Calculated properties

With r2SCAN+U, we obtain for K15NaNi8O16 (space group P4/mmm) a total magnetic moment per atom of 0.00 μ_B/atom.

With r2SCAN+rVV10, we obtain for O40Sn16Te7 (space group P1, No. 1) a total magnetic moment per atom of 0.00 μ_B/atom.